First-principles data

F8 In1 Ti2 (space group Immm, No. 71) / r2SCAN+U / nearest-neighbour Ti–F distance: 1.79 Å / nearest-neighbour In–F distance: 2.85 Å
In2 Pd8 Sb1 (space group C2/m, No. 12) / DFT-r2SCAN / nearest-neighbour Pd–Sb distance: 2.64 Å / nearest-neighbour Pd–In distance: 2.68 Å
Ni1 Pt2 Y2 (space group Immm, No. 71) / DFT-r2SCAN / nearest-neighbour Ni–Pt distance: 2.56 Å / nearest-neighbour Y–Pt distance: 2.89 Å
La5 Sc2 Y5 (space group C2/m, No. 12) / DFT-r2SCAN / nearest-neighbour La–Y distance: 3.50 Å / nearest-neighbour Y–Sc distance: 3.50 Å / distance between nearest lanthanum atoms: 3.54 Å
B2 Ca1 Ru2 (space group I4/mmm, No. 139) / DFT-r2SCAN / nearest-neighbour Ru–B distance: 2.08 Å / nearest-neighbour Ca–B distance: 3.06 Å
Mo1 Nb2 Ru1 (space group P4/mmm, No. 123) / DFT-r2SCAN / nearest-neighbour Nb–Mo distance: 2.76 Å / nearest-neighbour Nb–Ru distance: 2.76 Å
Al2 Au6 Pd1 (space group C2/m, No. 12) / DFT-r2SCAN / nearest-neighbour Au–Al distance: 2.68 Å / nearest-neighbour Pd–Al distance: 2.70 Å
O9 Sc2 Te3 (space group P63/m, No. 176) / DFT-r2SCAN / nearest-neighbour Te–O distance: 1.85 Å / nearest-neighbour Sc–O distance: 2.03 Å
CaTaAs2 (space group R-3m) / DFT-r2SCAN / nearest-neighbour Ta–As distance: 2.65 Å / nearest-neighbour Ca–As distance: 2.90 Å
Cu3GaCr8Se16 (space group R3m) / DFT-r2SCAN / nearest-neighbour Cu–Se distance: 2.38 Å / nearest-neighbour Ga–Se distance: 2.43 Å / nearest-neighbour Cr–Se distance: 2.50 Å
Ga2HfCl6 (space group P-31m) / r2SCAN+rVV10 / nearest-neighbour Hf–Cl distance: 2.46 Å / nearest-neighbour Ga–Cl distance: 2.95 Å
Cl1 I4 Rb5 (space group Immm, No. 71) / r2SCAN+rVV10 / nearest-neighbour Rb–Cl distance: 3.35 Å / nearest-neighbour Rb–I distance: 3.58 Å
Sc4MoSi3 (space group I4/mcm) / DFT-r2SCAN / nearest-neighbour Mo–Si distance: 2.60 Å / distance between nearest silicon atoms: 2.63 Å / nearest-neighbour Sc–Si distance: 2.77 Å
Ni2 Si2 Ti1 (space group I4/mmm, No. 139) / DFT-r2SCAN / nearest-neighbour Ni–Si distance: 2.24 Å / nearest-neighbour Ti–Si distance: 2.78 Å
Al6 Au12 La1 (space group R-3m, No. 166) / DFT-r2SCAN / nearest-neighbour Au–Al distance: 2.60 Å / nearest-neighbour La–Au distance: 3.16 Å
C12H10Br2HgN2 (space group P-1) / r2SCAN+rVV10 / nearest-neighbour H–C distance: 1.08 Å / nearest-neighbour N–C distance: 1.28 Å / nearest-neighbour N–Hg distance: 2.33 Å / nearest-neighbour Hg–Br distance: 2.56 Å
As1 O7 P1 Zn2 (space group Cm, No. 8) / DFT-r2SCAN / nearest-neighbour P–O distance: 1.51 Å / nearest-neighbour As–O distance: 1.67 Å / nearest-neighbour Zn–O distance: 1.98 Å
Al1 C2 In1 Ta4 (space group P-6m2, No. 187) / DFT-r2SCAN / nearest-neighbour Ta–C distance: 2.18 Å / nearest-neighbour Ta–Al distance: 2.85 Å / nearest-neighbour Ta–In distance: 3.02 Å
In1 O4 Tl5 (space group C2/m, No. 12) / r2SCAN+rVV10 / nearest-neighbour In–O distance: 2.18 Å / nearest-neighbour Tl–O distance: 2.44 Å
CaSn2S4 (space group Pnma) / r2SCAN+rVV10 / nearest-neighbour Sn–S distance: 2.37 Å / nearest-neighbour Ca–S distance: 2.78 Å
MoIr3 (space group Pmmn) / DFT-r2SCAN / distance between nearest iridium atoms: 2.68 Å / nearest-neighbour Mo–Ir distance: 2.70 Å
Cl6 Co1 Sb1 Tl1 (space group P312, No. 149) / r2SCAN+U+rVV10 / nearest-neighbour Co–Cl distance: 2.46 Å / nearest-neighbour Sb–Cl distance: 2.66 Å / nearest-neighbour Tl–Cl distance: 3.14 Å
YPt9In2 (space group P4/mmm) / DFT-r2SCAN / nearest-neighbour Pt–In distance: 2.83 Å / distance between nearest platinum atoms: 2.83 Å / nearest-neighbour Y–Pt distance: 2.86 Å
AgCoF3 (space group C2/m) / r2SCAN+U / nearest-neighbour Co–F distance: 1.98 Å / nearest-neighbour Ag–F distance: 2.40 Å
KNdCdCl6 (space group P-31c) / r2SCAN+rVV10 / nearest-neighbour Cd–Cl distance: 2.64 Å / nearest-neighbour Nd–Cl distance: 2.75 Å / nearest-neighbour K–Cl distance: 3.09 Å
As4 Eu3 Ga2 (space group C2/c, No. 15) / r2SCAN+rVV10 / nearest-neighbour Ga–As distance: 2.45 Å / nearest-neighbour Eu–As distance: 2.96 Å
C6 Co1 N6 Pr1 (space group P63/mmc, No. 194) / DFT-r2SCAN / nearest-neighbour C–N distance: 1.16 Å / nearest-neighbour Co–C distance: 1.87 Å / nearest-neighbour Pr–N distance: 2.49 Å
Ni3 Si2 Y1 (space group P6/mmm, No. 191) / DFT-r2SCAN / nearest-neighbour Ni–Si distance: 2.33 Å / nearest-neighbour Y–Si distance: 2.97 Å
Sm6RuO12 (space group R-3) / DFT-r2SCAN / nearest-neighbour Ru–O distance: 1.95 Å / nearest-neighbour Sm–O distance: 2.25 Å
Hf1 Rh4 (space group I4/m, No. 87) / DFT-r2SCAN / distance between nearest rhodium atoms: 2.67 Å / nearest-neighbour Hf–Rh distance: 2.73 Å
Ba1 Cu2 O4 Sr1 (space group P4/mmm, No. 123) / DFT-r2SCAN / nearest-neighbour Cu–O distance: 1.97 Å / nearest-neighbour Sr–O distance: 2.60 Å / nearest-neighbour Ba–O distance: 2.76 Å
Sc4RhPt5 (space group C2/m) / DFT-r2SCAN / nearest-neighbour Sc–Pt distance: 2.68 Å / nearest-neighbour Sc–Rh distance: 2.71 Å